Calculated properties

Calculations on A15 Mo3Ir (-2% uniaxial strain along [111]) with PBEsol+DMFT yield a calculated band gap of 0.00 eV. Experimentally, unstrained Mo3Ir (Pm-3n) has a band gap of 0 eV (a metal, no gap).
With HSE06, we obtain for HfTi3Si2C6 (P3m1) (+1.5% biaxial strain in the (0001) plane) a calculated band gap of 1.57 eV.
With DD-r2SCANH, we obtain for Mg2CdZn3O6 (P3m1) a calculated band gap of 4.02 eV.
Calculations on Ag3AlGa2O6 (C2/m) (+2% uniaxial strain along [001]) with mBJ yield a calculated band gap of 1.86 eV.
With HSE06, we obtain for RbKNa2MgZn3P4 (Cm) a calculated band gap of 1.46 eV.
Calculations on SrLaYF8 (C2) with HSE06 yield a calculated band gap of 9.08 eV.
With DSH, we obtain for ScIn3AlN5 (R3m) a calculated band gap of 1.69 eV.
Calculations on KRbLaYTe4 (P2/m) with r2SCAN yield a calculated band gap of 1.83 eV.
With LDA (VWN), we obtain for Cr2Ni (Fd-3m) (on the lattice of Cr2Ir) a calculated band gap of 0.00 eV.
With r2SCANh, we obtain for RbHgBiBr6 (P312) a calculated band gap of 3.42 eV.
With r2SCAN+SOC, we obtain for Sr2La4Pd3Pt3 (I4/mmm) a calculated band gap of 0.00 eV.
Calculations on BeZnS2 (P3m1) (-3% uniaxial strain along [1-100]) with rSCAN yield a calculated band gap of 3.26 eV.
With HSE03, we obtain for Pt2PdSn (P4/mmm) a calculated band gap of 0.00 eV.
With HSE06, we obtain for CaBiS2Br (C2/m) a calculated band gap of 2.72 eV.
With HSE06, we obtain for CoRuAu2 (I-4m2) a calculated band gap of 0.00 eV.
With LDA, we obtain for Sr6ZrO8 (Fm-3m) (+4.5% uniaxial strain along [111], other dimensions held) a calculated band gap of 3.36 eV.